Computed values

* HCl on the (101) surface of α-cristobalite SiO2 carrying 4.9 OCH3 groups per nm², 0.61 intact molecules per nm²: CCSD(T)-corrected RPA+rSE//r2SCAN+rVV10 (remark: not checked against measurements) adsorption energy E_ads (negative = exothermic) -0.32 eV
* CH3 adsorbed on CH2CHCH2-precovered Mo(110) with 2.7 CH2CHCH2 per nm², 1.12 nm² surface supercell: rev-vdW-DF2 (remark: this method missed its lab check on clean surfaces) E_ads (negative if bound) -2.44 eV, change in E_ads with respect to the pristine surface (positive = less strongly bound) 0.25 eV